Computed values

1. TiWSi2O8 [Imm2]: GGA-PBEsol (remark: doubtful: two programs disagree under PBEsol) net spin moment 0.09 μ_B/atom
2. BeCN2 [I-4m2], +1% [001] uniaxial strain: GGA-PBEsol lowest zone-center optical phonon frequency (negative if imaginary) 356.5 1/cm, 300 K lattice thermal conductivity (LTC) transverse to the c axis 66.41 W m⁻¹ K⁻¹
3. Cs2MnF2Cl4 [I4/mmm]: r²SCAN (remark: doubtful) directional harmonic mean hole mass ⟨1/mh*⟩⁻¹ 1.562 mₑ
4. CaAuSi [P4/nmm]: r²SCAN atomic volume 21.7 Å^3/atom